Computed values

Crystal  Case  Method  Remark  Integrated spin magnetization in the atom's Voronoi volume [electrons]
Si  Au interstitial (Au$_\text{i}$), charge 0, spin 1/2, about Td symmetry, nucleus: Si with 4 Si at 2.36 Å, 4.7 Å from the atom with the most spin, mean of 4 alike  r2SCAN on HSE06 geometries  this charge is never the stable one; probably depends on the cell's size  0.003